| crystal | system | functional | remark | ⁷¹Ga QCC (C_Q) [MHz] | asymmetry parameter of the nuclear quadrupole interaction |
|---|---|---|---|---|---|
| low-density amorphous InGaZnO₄ (5.24 g/cm³) | Ga atom (neighbours O at 1.83, 1.84 and 1.86 Å; H at 1.63 Å; nearest metal Zn at 3.10 Å; 1.63 Å from the defect) at an O vacancy holding one H (charge -1; as H on metal; the missing O was bonded to 1 In, 1 Ga and 1 Zn; nearest metals Zn at 1.6 Å, Ga at 2.1 Å, In at 2.7 Å, In at 3.6 Å and In at 3.7 Å) | r2SCAN | such values missed their lab check; a learned potential made the glass; metals trap two of the electrons, and in HSE06 such forms are almost never as stable as charge +1; includes a lasting rearrangement of the glass | 8.8 | 0.72 |